formula & symmetry & system & method & remark & result \\
\hline
Sn4SeTe3 & R-3m & - & DFT (PBEsol) & - & volume 29.8 Å³ per atom \\
Hf3Ga & Pm-3n, cubic & - & DFT-LDA & - & density of states within about 0.2 eV of the Fermi level 0.868 states/eV per atom \\
AgZn2AlS4 & I-42m, tetragonal & - & r²SCAN+D4 & - & formation energy -0.99 eV per atom \\
LaPdZnGe2 & I-4m2, tetragonal & - & PET-MAD-S 1.6 (machine-learned potential) & - & volume 19.2 Å³ per atom \\
Ir2InGa & P4/mmm, tetragonal & - & r2SCAN meta-GGA & without LO-TO splitting & highest zone-center phonon frequency 228 cm⁻¹ \\
LiMgPdSn-type VFeCoSi & - & - & SevenNet-l3i5 (machine-learned potential) & - & lowest optical phonon at the zone centre (negative if imaginary) 146.3 cm⁻¹ \\
YTaAs & I4/mmm, tetragonal & (001)-plane biaxial strain: +1.5% & r2SCAN meta-GGA & - & volume 20.8 Å³ per atom \\
La2YScO6 & P-6m2, hexagonal & - & HSE06 hybrid DFT & - & computed band gap 3.03 eV \\
BiAlTe3 & P21/m & on the lattice of BiSbTe3 & PBE0-1/3 & doubtful: the k-mesh, or the interpolation on it, may be too coarse & computed band gap 1.49 eV \\
CaB2Se4 & Cccm & - & r2SCAN meta-GGA & - & mean electron effective mass 0.49 electron masses \\
SbTe3 & P4/mmm & - & DFT-LDA & - & lowest optical phonon at the zone centre (negative if imaginary) 40.59 cm⁻¹ \\
Sc2Pt4ZnCd & Cmmm, orthorhombic & - & DFT (PBEsol) & doubtful: it relaxed to a cell whose proportions differ from the given one's by over 8% & volume 16.0 Å³ per atom \\
Mg3AgCu2 & P-3m1, trigonal & - & DFT (PBEsol) & - & volume 16.0 Å³ per atom \\
Mg3Pt2Au & P4/mmm, tetragonal & (110)-plane biaxial strain: +0.75% & PET-OMAD-S (machine-learned potential) & without LO-TO splitting & highest zone-center phonon frequency 305 cm⁻¹ \\
NaBSiS4 & I-4, tetragonal & - & DFT (PBEsol) & without LO-TO splitting & highest zone-center phonon frequency 641 cm⁻¹ \\
TiWC2 & R3m, rhombohedral & - & SevenNet-0 (machine-learned potential) & - & elastic constant C44 96.42 GPa; Poisson's ratio (Hill average) 0.346; longitudinal speed of sound in a polycrystal 6.707 km/s; transverse speed of sound in a polycrystal 3.257 km/s; elastic Debye temperature 498.2 K \\